First-principles data

hexagonal ZnPd5 (P-62m) / r²SCAN / formation energy per atom: -0.21 eV per atom
Tm5Co4Si14 (P21/c) / r²SCAN / formation energy per atom: -0.64 eV per atom
monoclinic TiCuAgS3 (P2_1/m) / r²SCAN / formation energy per atom: -0.84 eV per atom
monoclinic PaNdSe4 (C2/m) / r2SCAN+rVV10 / formation energy per atom: -1.74 eV per atom
orthorhombic Ga2Sr3Si3 (Cmcm) / r²SCAN / formation energy per atom: -0.46 eV per atom
NaSrCeBr6 (P-31c) / r2SCAN+U / formation energy per atom: -2.18 eV per atom
tetragonal Cd2TlNaO4 (I4/mmm) / r²SCAN / formation energy per atom: -1.22 eV per atom
orthorhombic Al2Ga3Sr3 (Pnma) / r²SCAN / formation energy per atom: -0.44 eV per atom
Cu2Ag3 (P4/nmm) / r²SCAN / formation energy per atom: 0.04 eV per atom
Sc2SeI2 (R-3m) / r2SCAN+rVV10 / formation energy per atom: -1.57 eV per atom
Ti3Ni3PdAs4 (Pm) / r²SCAN / formation energy per atom: -0.74 eV per atom
trigonal Cu2AgNaSe2 (P-3m1) / r²SCAN / formation energy per atom: -0.43 eV per atom